Simulation summary

- Ga2Te5 [I4/m], +3.38% [001]/[100] shear strain: HSE06 hybrid DFT (remark: doubtful) electron band mass 0.20 m₀